First-principles data

Compound; Space group; Theory; Cr-3d N(EF) per eV per Cr atom; Mn-3d N(EF) per eV per Mn atom
CrMn; Pm-3m, no. 221; DFT-r2SCAN; 0.81; 0.26